{"formula": "Sr2YAg2", "sg": "P4/mbm, no. 127", "case": "Cd substitutional on Ag, 1 in 12", "xc": "optPBE-vdW", "remark": "doubtful: it includes the strain energy of another functional's geometry", "energy of substitution [eV]": 0.1}
{"formula": "HgAl2Po4", "sg": "I-4", "case": "Te substituting for Po, 1 in 20", "xc": "PET-MAD-S 1.6 (machine-learned potential)", "energy of substitution [eV]": -0.4}
{"formula": "CoBiAsO5", "sg": "P-1", "case": "Sb substituting for Bi, 1 in 4", "xc": "r2SCAN", "energy of substitution [eV]": 0.0}
{"formula": "α-TeO2", "sg": "P41212", "case": "H substituting for O, 1 in 16", "xc": "r2SCAN", "energy of substitution [eV]": 3.5}
{"formula": "In7N6As", "sg": "P1, no. 1", "case": "O substitutional on N (site 3 of 6), 1 in 12", "xc": "HSE06", "energy of substitution [eV]": -2.3}
{"formula": "CeIrIn5", "sg": "P4/mmm, no. 123", "case": "Ga substitutional on In (12-fold site), 1 in 20", "xc": "HSE06", "remark": "doubtful: it includes the strain energy of another functional's geometry", "energy of substitution [eV]": 0.1}
{"formula": "Ba2AgZn3", "sg": "Fmmm, no. 69", "case": "Au substitutional on Ag, 1 in 4", "xc": "LDA", "remark": "doubtful: it includes the strain energy of another functional's geometry", "energy of substitution [eV]": -0.9}
{"formula": "rhombohedral Bi2Te3", "sg": "R-3m", "case": "S substituting for Te (3-fold site), 1 in 21", "xc": "optB88-vdW", "energy of substitution [eV]": -0.2}
{"formula": "Y5Ir3", "sg": "Cc, no. 9", "case": "Ca substitutional on Y (5-fold site), 1 in 20", "xc": "rev-vdW-DF2", "remark": "doubtful: it includes the strain energy of another functional's geometry", "energy of substitution [eV]": 0.5}
{"formula": "Rh2PdCu9", "sg": "P4/mmm, no. 123", "case": "Ni substitutional on Cu (site 3 of 4), 1 in 36", "xc": "r2SCAN", "energy of substitution [eV]": 0.2}
{"formula": "RhPtGe", "sg": "F-43m, no. 216", "case": "Ni substitutional on Rh, 1 in 8", "xc": "PBEsol", "energy of substitution [eV]": 0.4}
{"formula": "Ti5Al2CN2", "sg": "R-3m", "case": "Bi substituting for Ti (next to 6 N), 1 in 20", "xc": "HSE06", "remark": "doubtful: it includes the strain energy of another functional's geometry", "energy of substitution [eV]": 10.3}
{"formula": "Cd5ZnS4Se2", "sg": "P1", "case": "Cl substituting for S (site 1 of 4), 1 in 8", "xc": "LDA", "remark": "doubtful: it includes the strain energy of another functional's geometry", "energy of substitution [eV]": 0.6}
{"formula": "hexagonal tungsten disilicide", "case": "Sc substitutional on W, 1 in 9", "xc": "r2SCAN+rVV10", "energy of substitution [eV]": -0.3}
{"formula": "dinickel germanide", "sg": "P63/mmc, no. 194", "case": "Pd substitutional on Ni (11-fold site), 1 in 24", "xc": "SevenNet-l3i5 (machine-learned potential)", "energy of substitution [eV]": 0.2}
{"formula": "BaPtPdAl2", "sg": "Cmme, no. 67", "case": "Sr substitutional on Ba, 1 in 6", "xc": "SevenNet-0 (machine-learned potential)", "energy of substitution [eV]": -0.3}
{"formula": "SnSb4Se7", "sg": "P21/m, no. 11", "case": "Al substitutional on Sn, 1 in 4", "xc": "LDA", "energy of substitution [eV]": -0.1}
{"formula": "MgCu2SiS2Se2", "sg": "Fmm2, no. 42", "case": "Ga substitutional on Si, 1 in 4", "xc": "r2SCAN+SOC", "remark": "doubtful: it includes the strain energy of another functional's geometry", "energy of substitution [eV]": 0.0}
{"formula": "K2PbO3", "sg": "Cmc21", "case": "Bi substituting for Pb, 1 in 6", "xc": "vdW-DF-cx", "remark": "doubtful: it includes the strain energy of another functional's geometry", "energy of substitution [eV]": 0.0}
{"formula": "TaRhCu4", "sg": "F-43m, no. 216", "case": "Pt substitutional on Rh, 1 in 4", "xc": "PET-OMat-S (machine-learned potential)", "energy of substitution [eV]": -0.4}
{"formula": "La3Cu3Bi4", "sg": "I-43d", "case": "Se substituting for Bi, 1 in 16", "xc": "SevenNet-0+D3(BJ) (machine-learned potential)", "energy of substitution [eV]": -0.9}
{"formula": "MgZr2N3", "sg": "Pnma, no. 62", "case": "Co substitutional on Mg, 1 in 8", "xc": "HSE06", "remark": "doubtful: it includes the strain energy of another functional's geometry", "energy of substitution [eV]": 1.6}
{"formula": "CuAlSeTe", "sg": "Cc", "case": "Cl substituting for Te, 1 in 8", "xc": "HSE06", "remark": "doubtful: it includes the strain energy of another functional's geometry", "energy of substitution [eV]": 1.3}
{"formula": "ordered PtS0.25Se1.5Te0.25", "sg": "P1, no. 1", "case": "Sb substitutional on S, 1 in 4", "xc": "r2SCAN", "remark": "doubtful: it includes the strain energy of another functional's geometry", "energy of substitution [eV]": 0.2}
{"formula": "TlCdZrF7", "sg": "Cmcm, no. 63", "case": "In substitutional on Cd, 1 in 4", "xc": "PET-OMat-S (machine-learned potential)", "energy of substitution [eV]": -0.1}
{"formula": "magnesium dititanate", "sg": "C2/c, no. 15", "case": "Bi substitutional on Ti, 1 in 12", "xc": "PBEsol", "energy of substitution [eV]": 7.4}
{"formula": "IrCo2Ga", "sg": "F-43m", "case": "Au substituting for Co (next to 4 Co and 4 Ir), 1 in 16", "xc": "r2SCAN", "remark": "doubtful: it includes the strain energy of another functional's geometry", "energy of substitution [eV]": 1.1}
{"formula": "Sn3Ge3Si10", "sg": "Cm", "case": "Ga substituting for Ge (site 1 of 3), 1 in 6", "xc": "HSE06", "remark": "doubtful: it includes the strain energy of another functional's geometry", "energy of substitution [eV]": 0.3}
{"formula": "TaWGeSi3", "sg": "P4mm, no. 99", "case": "Nb substitutional on W, 1 in 4", "xc": "HSE06", "energy of substitution [eV]": -0.7}
{"formula": "Y3AlO", "sg": "Pm-3m, no. 221", "case": "Ta substitutional on Y, 1 in 24", "xc": "optB88-vdW", "remark": "doubtful: it includes the strain energy of another functional's geometry", "energy of substitution [eV]": 2.2}
{"formula": "Nb3Mn2Ru", "sg": "P4/mmm, no. 123", "case": "W substitutional on Nb (next to 8 Mn and 6 Nb), 1 in 12", "xc": "PET-OMAD-S (machine-learned potential)", "energy of substitution [eV]": 0.5}
{"formula": "ordered In0.25Ga0.75P0.75Sb0.25", "sg": "Pm, no. 6", "case": "Si substitutional on In, 1 in 4", "xc": "WC", "remark": "doubtful: it includes the strain energy of another functional's geometry", "energy of substitution [eV]": 0.4}